Simulation summary

When a C atom (in a molecule with no bond to the surface; bonded to 2 H, O and C) of intact adsorbed EtOH on SiO2 (amorphous, 4.1 surface OH per nm²) (coverage 0.69 per nm²) is calculated with r²SCAN ΔSCF on r²SCAN+rVV10 geometries (remark: its lab check passed, but had no case like this; one small patch, and a learned potential made the glass; the surface is metastable, as it has a lower form), the E_B(C 1s) (adsorbate-free surface E_vac = 0, calibrated to one experimental line) is 292.15 eV. We ran RPBE ΔSCF on r²SCAN+rVV10 geometries on a C atom (bonded to 3 H and N; C-N 1.45 Å; one of 4 alike) of intact adsorbed Sn(NMe2)4 on clean Ru(0001) surface (coverage 0.99 per nm²) (remark: its lab check passed, but had no case like this; partly dissociated, with a bond stretched by over 18%; at best metastable, as a reacted form is lower) and found that its C 1s core-level binding energy (CLBE, Fermi-level reference, aligned to one measured peak) is 284.79 eV.